First-principles data

compound  system  method  remark  segregation energy from its most stable site in bulk Cu (negative if bound) (most stable site) [eV]
molybdenum at a Σ5 coincidence-site-lattice symmetric tilt boundary in fcc Cu, (310) plane and [001] tilt axis  boundary loaded with 1.24 solute atoms per nm²  GGA-PBEsol  the same calculation in r2SCAN missed its lab check  -0.78